compound  case  method  remark  result
the aqueous cleavage of the Zn-O bond of Zn(OH)(H2O)2-OIn(OH)2(H2O) (a cluster model of an oxide of In, Ga, Zn or Sn, such as IGZO or ITO) by H2O2 (keeping its O-O bond)  3 further explicit waters, etchant at 1 mol/L, a path on which the metal first binds the new group  ωB97M-V/SMD//B3LYP-D4  this method missed its lab check; includes the metal's uptake of water; the metal may hold too few waters; forms with a further bridge, which can be much lower, were left out  Gibbs free energy of the reactant complex relative to the separated reactants at 25 °C -6.0 kJ/mol; Gibbs free energy of the first transition state (Zn-O bond formation and 2 H transfers) relative to the separated reactants at 25 °C 21.1 kJ/mol; ΔG of the intermediate vs. separated reactants (bond intact, new ligand other than H2O on the metal, 25 °C) -3.4 kJ/mol; ΔG(isolated reactants → transition state 2) for cleavage of the Zn–O bond at 25 °C 25.8 kJ/mol; product-complex free energy at 25 °C, referenced to the free reactants 14.9 kJ/mol
aqueous B(OH)₂-OB(OH)₂ + H₃PO₄ reaction (B–O cleavage, B₂O₃ cluster model)  3 extra explicit H2O, [etchant] = 1 M, associative pathway  ωB97M-V/C-PCM//B3LYP-D4  this method missed its lab check  Gibbs free energy of the reactant complex relative to the separated reactants at 25 °C 19.8 kJ/mol; Gibbs energy of activation Δ‡G for TS1 measured from the isolated reactants (formation of the B-O bond, 25 °C) 40.7 kJ/mol; relative free energy ΔG of the adduct IM1 at 25 °C (separated reactants taken as zero) 40.9 kJ/mol; relative free energy at 25 °C of the adduct formed as the second intermediate, with the sum of the isolated reactants set to zero 42.7 kJ/mol; ΔG(TS3, B–O cleavage) vs. separated reactants at 25 °C 39.0 kJ/mol; product-complex free energy at 25 °C, referenced to the free reactants 15.5 kJ/mol
aqueous cleavage of the Hf-O bond of Hf(OH)3-OAl(OH)2(H2O) (a cluster model of doped or mixed HfO2) by H2O2 (keeping its O-O bond)  3 additional explicit waters, etchant concentration 1 mol/L, via initial coordination of the entering group to the metal  LC-ωPBE-D3(BJ)/SMD//B3LYP-D4  this method missed its lab check; includes the metal's uptake of water; the metal may hold too few waters; forms with a further bridge, which can be much lower, were left out  Gibbs free energy of the reactant complex relative to the separated reactants at 25 °C -80.3 kJ/mol; Gibbs energy of activation Δ‡G for TS1 measured from the isolated reactants (formation of the Hf-O bond, 25 °C) -30.7 kJ/mol; Gibbs free energy of the first intermediate (bond intact, new non-water ligand on the metal) relative to the separated reactants at 25 °C -63.9 kJ/mol; free energy of the hydrogen-transfer transition state TS2 with respect to the isolated reactants at 25 °C -55.2 kJ/mol; ΔG(IM2) relative to isolated reactants (bond unbroken, new metal-bound group other than H₂O, T = 25 °C) -82.2 kJ/mol; TS3 free energy relative to infinitely separated reactants (Hf–O bond-forming step with 3 H transfers, T = 25 °C) -55.7 kJ/mol
aqueous cleavage of the Si-O bond of Si(OH)2-O in the ring Si(OH)2O(SiH2O)4 (a cluster model of SiO2) by HF with H3O⁺  associative mechanism, 3 additional explicit waters, preformed etchant complex at 1 mol/L  LC-ωPBE-D3(BJ)/SMD//B3LYP-D4  this method missed its lab check  Gibbs free energy of the reactant complex relative to the separated reactants at 25 °C 23.2 kJ/mol; relative Gibbs energy of TS1 (Si-F bond forming and H transfer, 25 °C, separated reactants taken as zero) 66.0 kJ/mol; relative free energy ΔG of the adduct IM1 at 25 °C (separated reactants taken as zero) 42.8 kJ/mol; free energy of the hydrogen-transfer transition state TS2 with respect to the isolated reactants at 25 °C 46.6 kJ/mol; relative free energy at 25 °C of the adduct formed as the second intermediate, with the sum of the isolated reactants set to zero 25.0 kJ/mol; ΔG‡ of TS3 (step with 2 H transfers) with respect to the separated reactants at 25 °C 35.7 kJ/mol
the aqueous cleavage of the Si-O bond of Si(OH)3-OAl(OH)3⁻ (a cluster model of a silicate of Al) by HF with H3O⁺  3 further explicit waters, etchant at 1 mol/L, its parts already together, associative path  PBE0-D3(BJ)/SMD//B3LYP-D4  this method missed its lab check; includes the metal's uptake of water; the metal may hold too few waters; forms with a further bridge, which can be much lower, were left out  Gibbs free energy of the reactant complex relative to the separated reactants at 25 °C -48.2 kJ/mol; Gibbs energy of activation Δ‡G for TS1 measured from the isolated reactants (formation of the Si-F bond, 25 °C) 12.6 kJ/mol; relative free energy ΔG of the adduct IM1 at 25 °C (separated reactants taken as zero) -1.1 kJ/mol; relative free energy at 25 °C of the adduct formed as the second intermediate, with the sum of the isolated reactants set to zero -19.0 kJ/mol; ΔG(separated reactants → H-transfer TS3) at 25 °C 2.4 kJ/mol; free energy of adduct intermediate IM3 with respect to the isolated reactants at 25 °C -4.1 kJ/mol
aqueous Si(CH₃)(OH)₂-NHSiH₃ + H₃PO₄ reaction (Si–N cleavage, SiCN cluster model)  3 extra explicit H2O, [etchant] = 1 M, associative pathway  ωB97M-V/SMD//B3LYP-D4  this method missed its lab check  Gibbs free energy of the reactant complex relative to the separated reactants at 25 °C 20.7 kJ/mol; Gibbs energy of activation Δ‡G for TS1 measured from the isolated reactants (formation of the Si-O bond, 25 °C) 43.7 kJ/mol; G(adduct intermediate) − G(separated reactants) at 25 °C 9.7 kJ/mol; ΔG(isolated reactants → transition state 2) for cleavage of the Si–N bond at 25 °C 11.1 kJ/mol; product-complex free energy at 25 °C, referenced to the free reactants -34.6 kJ/mol
the aqueous cleavage of the Si-H bond of Si(GeH3)(SiH3)(OH)-H (a cluster model of SiGe) by F⁻  3 further explicit waters, etchant at 1 mol/L, associative path  ωB97M-V/C-PCM//B3LYP-D4  this method missed its lab check  Gibbs free energy of the reactant complex relative to the separated reactants at 25 °C 22.1 kJ/mol; Gibbs energy of activation Δ‡G for TS1 measured from the isolated reactants (formation of the Si-F bond, 25 °C) 32.0 kJ/mol; relative free energy ΔG of the adduct IM1 at 25 °C (separated reactants taken as zero) 16.0 kJ/mol; G_rel of intermediate 2 after bond scission and attachment of a new group to the center (25 °C, reference: separated reactants) 72.5 kJ/mol; ΔG‡ of TS3 (step with 2 H transfers) with respect to the separated reactants at 25 °C 75.1 kJ/mol; product-complex free energy at 25 °C, referenced to the free reactants -47.7 kJ/mol
breaking of the Ge-Si bond in a cluster model of SiGe, GeH₂(SiH₃)-SiH₃, on reaction with OH⁻ in the aqueous phase  3 additional explicit water molecules, 1 M etchant, direct pathway without adduct formation  PBE0-D3(BJ)/SMD//B3LYP-D4  this method missed its lab check  Gibbs free energy of the reactant complex relative to the separated reactants at 25 °C 33.8 kJ/mol; relative Gibbs energy ΔG of the intermediate (bond cleaved, incoming group bound to the central atom, 25 °C, separated reactants as zero) 110.9 kJ/mol; free energy of the hydrogen-transfer transition state TS2 with respect to the isolated reactants at 25 °C 118.0 kJ/mol; product-complex free energy at 25 °C, referenced to the free reactants 41.0 kJ/mol
aqueous cleavage of the Si-H bond of Si(OSiH3)(SiH3)(OH)-H (a cluster model of silicon with oxygen) by HF  3 extra explicit H2O, [etchant] = 1 M, associative pathway  PBE0-D3(BJ)/SMD//B3LYP-D4  this method missed its lab check  Gibbs free energy of the reactant complex relative to the separated reactants at 25 °C 15.6 kJ/mol; Gibbs free energy of the first transition state (Si-F bond formation and 3 H transfers) relative to the separated reactants at 25 °C 56.7 kJ/mol; G(adduct intermediate) − G(separated reactants) at 25 °C 24.0 kJ/mol; Gibbs free energy of TS2 (Si–H cleavage and 3 H transfers) relative to the separated reactants at 25 °C 65.5 kJ/mol; product-complex free energy at 25 °C, referenced to the free reactants -78.4 kJ/mol
aqueous-phase reaction of HO₂⁻ with the silicon cluster model Si(SiH₃)F₂-SiH₃ that breaks the Si–Si bond but not the O–O bond  3 extra explicit H2O, [etchant] = 1 M, associative pathway  r2SCAN-D4/SMD//B3LYP-D4  this method missed its lab check  Gibbs free energy of the reactant complex relative to the separated reactants at 25 °C 18.9 kJ/mol; G(adduct intermediate) − G(separated reactants) at 25 °C -50.2 kJ/mol; Gibbs energy of the second transition state relative to the separated reactants (Si-O forms, Si-Si breaks and H transfer, 25 °C) 5.6 kJ/mol; product-complex free energy at 25 °C, referenced to the free reactants -148.5 kJ/mol
oxidation of the Si–H bond in the SiGe cluster model SiH(GeH₃)₂–H by H₂O₂ in aqueous solution  explicit solvation by 3 extra waters, 1 molar etchant, oxidation in more than one elementary step  ωB97M-V/SMD//B3LYP-D4  this method missed its lab check  Gibbs free energy of the reactant complex relative to the separated reactants at 25 °C 27.1 kJ/mol; G(adduct intermediate) − G(separated reactants) at 25 °C 107.3 kJ/mol; ΔG‡ of TS2 measured from the separated reactants at 25 °C (H–O formation with Si–H and O–O scission) 145.5 kJ/mol; product-complex free energy at 25 °C, referenced to the free reactants -390.2 kJ/mol
Si–N bond-breaking reaction between HF₂⁻ and a cluster mimicking silicon nitride (Si(OH)₂F-NHSiH₃) under aqueous conditions  3 extra explicit H2O, [etchant] = 1 M, associative pathway  ωB97M-V/C-PCM//B3LYP-D4  this method missed its lab check  Gibbs free energy of the reactant complex relative to the separated reactants at 25 °C 8.5 kJ/mol; relative Gibbs energy of TS1 (Si-F bond forming and H transfer, 25 °C, separated reactants taken as zero) 37.3 kJ/mol; relative free energy ΔG of the adduct IM1 at 25 °C (separated reactants taken as zero) 4.8 kJ/mol; ΔG(TS2, 2 H transfers) vs. separated reactants at 25 °C 31.1 kJ/mol; relative free energy at 25 °C of the adduct formed as the second intermediate, with the sum of the isolated reactants set to zero 0.1 kJ/mol; ΔG(TS3, Si–N cleavage) vs. separated reactants at 25 °C -1.3 kJ/mol